{"compound": "CoCuAl", "space_group": "F-43m", "method": "MACE-MPA-0 (machine-learned potential)", "mean atomic volume [Å³ per atom]": 14.2}
{"compound": "TaNbO4", "space_group": "Cmmm", "method": "SevenNet-l3i5 (machine-learned potential)", "G_VRH [GPa]": 69.44, "Hill-averaged Young's modulus [GPa]": 188.6}
{"compound": "Sn2Si4As3P3", "system": "two-dimensional structure", "method": "r²SCAN", "VBM depth below vacuum [eV]": 5.77}
{"compound": "Ti3WGe8", "space_group": "Amm2", "method": "SCAN", "remark": "doubtful: it includes the strain energy of another functional's geometry", "ΔEf [eV/atom]": -0.13}